Computed values

Compound; Symmetry; System; Theory; Remark; Result
hafnon (HfSiO4); -; Co_Hf defect, μ_tot(q = 0) = 5 μB, μ_tot(q = -1) = 4 μB; HSE06; such values missed their lab check; free-to-bound emission linewidth at 0 K (electron capture in charge state 0) 0.60 eV
O-vacancy defect near the interface of an amorphous La2O3 film on amorphous HfO2; -; z = 1.3 Å into a-HfO2 (z = 0 at interface 1), bonding neighbors: 3 Hf, 1 La; HSE06; "one site in one model; a nearby site is lower; a lower state of another sort isn't counted; includes a wider rearrangement of the stack; this method missed its lab check"; U_eff = E(q+1) + E(q−1) − 2E(q) at q = 0 0.79 eV
zircon-type ZrSiO4; -; P_Si defect, charge -2, spin 1/2, about C1 symmetry, nucleus: O with 2 Zr at 1.92 to 2.02 Å, 2.67 Å from the atom with the most spin; HSE06; this charge is never the stable one; "a_iso(¹⁷O) -27.0 MHz; anisotropic ¹⁷O hyperfine coupling constant b (A∥ = a + 2b) -2.22 MHz; ¹⁷O nuclear quadrupole coupling e²Qq/h 1.30 MHz; η_EFG 0.18; N↑ − N↓ in the atom's Voronoi cell 0.028 electrons; N_s↑ − N_s↓ in the atom's PAW sphere 0.003 electrons"
w-ZnS:Ca with Ca at 33.3% of cation sites; -; cell and ions relaxed to zero stress, one Zn32Ca16S48 SQS cell, single ferroelectric domain; HSE06; not checked against measurements; "stiffness matrix element C11 79 GPa; stiffness matrix element C12 47 GPa; stiffness matrix element C13 41 GPa; stiffness matrix element C33 60 GPa; stiffness matrix element C44 18 GPa"
antipolar orthorhombic (Pbca) HfO2 co-doped with 3.12 cat.% Ca and 3.12 cat.% Mo; -; fully relaxed Hf30CaMoO64 supercell, one special quasi-random structure; r²SCAN+rVV10; not checked against measurements; ΔE relative to the polar Pca2_1 phase -20.1 meV per formula unit
interstitial oxygen close to the interface of SiO2 with the (11-20) face of 4H-SiC; -; interface 2, 1.0 Å into a-SiO2, charge +2: bonded to 2 Si, charge -2: bonded to 2 Si, E_F at VBM of 4H-SiC, against gas-phase O2 molecules; r2SCAN; "one site in one model; not checked against measurements"; formation energy for a defect charge of 0 -0.90 eV
Ru on the Si site at the (101) twin boundary in C54 TiSi2; -; solute coverage of one atom per 0.80 nm², a < b < c setting; PBEsol; not checked against measurements; Rice-Wang change in work of separation per solute atom, solute at its most stable site on either fracture surface (negative if embrittling) -0.67 eV
β-ZrF4(100) surface; -; top Zr atom (originally bonded to 6 F) carrying 1 NMe3, 1.54 nm² surface cell; r²SCAN+rVV10; -; "atoms-in-molecules (AIM) Bader charge of Zr 2.84 e; sum of the Bader charges of the ligands 0.19 e; outward shift of the Zr atom 0.08 Å; shortest Zr–surface bond length 2.06 Å; number of bonds still linking the Zr atom to the surface 5"
SiHCl3 adsorbed on 4H-SiC(0001) with monolayer H termination of the top Si atoms; -; molecular adsorbate, areal density 1.02 nm⁻²; r²SCAN+rVV10; -; "deformation energy of the surface 0.00 eV; molecular deformation energy on adsorption 0.00 eV; E_int between the deformed adsorbate and surface -0.27 eV; nonlocal vdW term of the adsorption energy -0.23 eV; ΔE_ZPE on adsorption 0.01 eV; highest normal-mode wavenumber of the adsorbate in the harmonic approximation 2296 cm⁻¹"
Mg3CdTe4 (magnesium cadmium telluride); P-43m, cubic; Co_Mg defect, alloy with ordered site occupancies; r²SCAN+rVV10 with HSE06 band edges; "a further charge may be stable; this method missed its lab check"; lowest stable charge state -1 e
theta-Al2O3; C2/m, monoclinic; V_Al–Hf_Al, charge 0, spin 1, on the Al site with 4 O at a mean 1.77 Å and the Al site with 4 O at a mean 1.77 Å, about Cs symmetry, nucleus: O with 3 Al at 1.76 to 1.88 Å, 2.67 Å from the atom with the most spin, mean of 2 alike; r²SCAN on HSE06 geometries; "the ground state is unsure; in a test radical the isotropic part was over 25% off the all-electron value"; "a_iso(¹⁷O) -1.61 MHz; anisotropic ¹⁷O hyperfine coupling constant b (A∥ = a + 2b) -2.94 MHz"
zinc-blende ZnS; F-43m; vacancy of S next to a vacancy of S, charge 0, atom: S with 4 Zn at 2.27 to 2.37 Å, 3.8 Å from the defect; r2SCAN; -; "net Bader charge on S in the ground state -0.93 e; Bader charge difference Δq of S (defective minus pristine crystal) 0.01 e"
Zn4SeS3; P-43m, cubic; C_Se defect, alloy with ordered site occupancies; HSE06; -; "shortest C–Zn bond length, q = 0 2.09 Å; off-center distance of the C dopant, charge state 0 0.01 Å; shortest C–Zn bond length, q = -1 2.00 Å; off-center distance of the C dopant, charge state -1 0.02 Å"
wurtzite AlN; P63mc, hexagonal; Mg_Al–Mg_Al, charge +1, spin 3/2, about C1 symmetry, nucleus: Al with 4 N at 1.87 to 1.90 Å, 3.75 Å from the atom with the most spin; r²SCAN on HSE06 geometries; -; "quadrupole coupling constant C_Q(²⁷Al) 3.98 MHz; N↑ − N↓ in the atom's Voronoi cell -0.004 electrons"
the aqueous cleavage of the Si-O bond of Si(OSiH3)(OH)F-OSiH3 (a cluster model of SiO2) by OH⁻ with N(CH3)4⁺; -; 3 further explicit waters, etchant at 1 mol/L, its parts already together, associative path; PBE0-D3(BJ)/SMD//B3LYP-D4; this method missed its lab check; "Gibbs energy change ΔG for forming the prereaction complex from the separated reactants at 25 °C -35.4 kJ/mol; Gibbs energy change at 25 °C on going from the separated reactants to transition state 1 (Si-O formation accompanied by 2 H transfers) 26.5 kJ/mol; ΔG_IM relative to the sum of the isolated reactants (adduct intermediate, T = 25 °C) -22.9 kJ/mol; ΔG_TS2 relative to the free reactants (Si-O breaking, T = 25 °C) 6.4 kJ/mol; relative Gibbs energy of the post-reaction complex (25 °C, separated reactants as zero) -32.5 kJ/mol"
gaseous SnF(hmds)⁻; -; doublet, anion of: (bis(trimethylsilyl)amido)fluorotin; ωB97X-D3(BJ); -; "distance between the tin and fluorine atoms 2.040 Å; distance between the tin and nitrogen atoms 2.176 Å; θ_F-Sn-N 92 °"
extra Ca atom in borosilicate glass with four B to 15 Si; -; electron chemical potential at midgap; PBEsol on r²SCAN geometries; "not checked against measurements; the glass is a bond-switching model"; q of the most stable charge state 2 e
adsorbate-free amorphous InGaZnO4; -; "band of the umbrella of CH3 bonded to Al (the lower in wavenumber of 2 such; one mode per cell) at the reacting site before the step AlMe2* → AlMe* + Me* (earlier: AlMe3 monomer dissociates at its bond to Me), cell area 1.2 nm²"; PBEsol; "not checked against measurements; one small patch, and a learned potential made the glass; rough, from few k-points"; absolute IR intensity A per cell (E ∥ surface, both directions summed) 130 km/mol
gaseous CaS; -; name: calcium monosulfide; binary-encounter-Bethe (BEB) theory on Hartree-Fock orbitals with an ωB97M-V threshold; this method missed its lab check; peak total electron-impact ionisation cross-section 13.1 Å²
CH3CH2OH adsorbed on Ru(0001) precovered with 2.5 acac per nm²; -; 1.59 nm² cell, acac: acetylacetonate; rev-vdW-DF2; -; "shortest O-Ru distance (adsorbate O, surface Ru) 2.23 Å; length of the longest C-H bond within the adsorbed species 1.12 Å; intramolecular C–C bond length of the adsorbed species 1.50 Å; C–O bond distance in the adsorbate 1.45 Å; O–H bond distance in the adsorbate 1.00 Å"
RuCl4* → RuCl3* + Cl* step on Al-terminated RuAl(100) at a CH3 precoverage of 6.5 nm⁻²; -; surface cell area 1.07 nm²; optB88-vdW//rev-vdW-DF2; "the same calculation in rev-vdW-DF2 missed its lab check on clean surfaces' barriers; the layer rearranges into a higher form than its reference, and a lower one may exist"; "reaction barrier measured from the adsorbed reactant 0.28 eV; apparent activation barrier, referenced to the gas-phase reactant -2.45 eV; coverage-induced shift of the transition-state energy from its clean-surface value, both relative to the gas phase 4.02 eV"
diamond cubic Si; Fd-3m, cubic; Ge_Si–Au_Si, charge 0, spin 3/2, about C3v symmetry, nucleus: Ge with 3 Si at 2.38 Å and 1 Au at 2.52 Å, part of the defect, 2.52 Å from the atom with the most spin; r²SCAN on HSE06 geometries; "the ground state is unsure; the isotropic part lacks core polarization"; "isotropic component of the germanium-73 hyperfine tensor -14.6 MHz; ⁷³Ge axial hyperfine parameter b (defined by A∥ = a + 2b) -4.87 MHz"
Ti; P63/mmc, hexagonal; Fe_i defect; r2SCAN; not checked against measurements; E_sol(Fe) vs. bulk Fe 1.53 eV
outdiffusion of atomic hydrogen at the nickel/silicon-terminated NiSi(010) surface; -; axes b < a < c, the most weakly bound atom of an adsorbed layer of 10.4 H atoms/nm² (6 per cell), with the others left on the surface, from its most stable site up to 2.15 Å deep to that on the surface, no tunneling; RPBE + harmonic transition-state theory on rescaled rev-vdW-DF2 geometries and vibrations; not checked against measurements; "base-10 logarithm of the rate constant in s⁻¹ at 200 °C 10.6; base-10 logarithm of the rate constant in s⁻¹ at 300 °C 11.0; base-10 logarithm of the rate constant in s⁻¹ at 400 °C 11.3"